At the HSE06 with spin–orbit coupling level, holes in anti-Ruddlesden-Popper Ba4Sb2O (I4/mmm) shows a Seebeck coefficient at 900 K (doping 1e+18 per cm³) of 541 μV/K, a Seebeck coefficient at 900 K (doping 1e+19 per cm³) of 363 μV/K, a Seebeck coefficient at 900 K (doping 1e+20 per cm³) of 183 μV/K and a Seebeck coefficient at 900 K (doping 1e+21 per cm³) of 79 μV/K.
According to HSE06 with spin–orbit coupling, holes in Ca2GeS3 (Immm) has a Seebeck coefficient at 900 K (doping 1e+18 per cm³) of 724 μV/K, a Seebeck coefficient at 900 K (doping 1e+19 per cm³) of 526 μV/K, a Seebeck coefficient at 900 K (doping 1e+20 per cm³) of 327 μV/K and a Seebeck coefficient at 900 K (doping 1e+21 per cm³) of 126 μV/K.